Computed values

DFT (LDA) gives Ti3W5 (C2/m) a D(E) averaged from about 0.4 eV below to about 0.4 eV above EF of 0.984 states/eV per atom. rev-vdW-DF2 gives In₄AlGaTe₂Se₄ (Cm, No. 8) an average volume per atom of 30.3 Å3/atom.